First-principles data

Task: estimate the r2SCAN with a full core hole result for an O atom (neighbours In at 2.09 Å (which has 5 O), In at 2.09 Å (6 O), In at 2.11 Å (5 O)) in non-crystalline In2O3 (quenched structure 1, no defects, broadening of 1 eV, energy axis shifted so the ZnO peak matches experiment) (remark: not checked against measurements; a learned potential made the glass).
Answer: absolute height of the 1st of 2 peaks in the oxygen K-edge absorption spectrum 0.87 Mb and X-ray absorption cross-section σ at the 2nd of 2 O K-edge peaks 0.86 Mb

Task: estimate the r2SCAN result for an O atom (neighbours Zn at 1.90 Å (which has 3 O), Zn at 2.00 Å (4 O), Zn at 2.03 Å (5 O), Zn at 2.06 Å (4 O); 2.94 Å from the defect) at an O vacancy (charge +1; the missing O was bonded to 4 Zn; nearest metals Zn at 1.8 Å, Zn at 1.9 Å, Zn at 2.0 Å, Zn at 2.3 Å and Ga at 3.5 Å) in amorphous In-Ga-Zn oxide (In:Ga:Zn = 1:1:4) (remark: a learned potential made the glass; this form is never the stable one in HSE06).
Answer: s-channel spin population in the atom's projector augmented-wave sphere 0.002 electrons and p-orbital spin population in the atom's PAW sphere 0.056 electrons

Task: estimate the r2SCAN+rVV10//rev-vdW-DF2 result for AlCl3 in #12 (remark: not checked against measurements).
Answer: enthalpy of formation -1.86 eV per atom
When AlCl3 (C2/m) is measured, the formation enthalpy is -704.2 kJ/mol, or -1.825 eV/atom (298.15 K).

Task: estimate the r2SCAN result for an In atom (bonded to 5 O; 3.32 Å from the defect) at interstitial H (charge +1; as a hydroxyl; nearest metals Zn at 2.5 Å, Zn at 2.5 Å, Zn at 2.6 Å, Zn at 2.6 Å and Zn at 2.6 Å) in a-InZnO (In:Zn = 1:3) (remark: not checked against measurements; a learned potential made the glass; includes a lasting rearrangement of the glass; without the cell's charged background, about 0.2 eV higher per unit of positive charge; with the core hole its sign may differ).
Answer: initial-state ΔBE(In 1s) vs. the In mean in the defect-free film 0.26 eV and initial-state In 1s core-level shift (CLS) from the same atom's binding energy in the pristine structure 0.03 eV